DFT results

Compound & Symmetry & Method & Result \\
\hline
Ca$_{2}$YFe$_{4}$Cu$_{2}$Ge$_{6}$ & #139 & DFT-r2SCAN & average volume per atom 17.0 A^3/atom \\
PaOs3B & P63/mmc & DFT-r2SCAN & bulk modulus 269 GPa \\
ScF3 & P-62c & DD-r2SCANH & smallest vertical gap relative to the band gap E$_{g}$, both from DD-r2SCANH 0.07 eV \\
MgPNS$_{2}$ & #14 & r2SCAN+rVV10 & volumetric mass density 2.53 g/cm^3; energy above the convex hull of competing phases 153 meV atom⁻¹; atomization energy per atom 4.09 eV/atom \\